{"formula": "Nb", "case": "film, in (001) orientation,, approximately 14 Å thick", "xc": "HSE12", "electronic DOS in a window of about ±0.2 eV centered on the Fermi energy [states/eV per atom]": 0.822}
{"formula": "orthorhombic NiRh4 (001)", "sg": "Immm", "case": "film 6.6 angstroms in thickness", "xc": "HSE06", "electronic DOS in a window of about ±0.2 eV centered on the Fermi energy [states/eV per atom]": 0.367, "spin polarization around the Fermi energy [%]": -21.88, "maximum local spin moment [Bohr magnetons]": 1.400}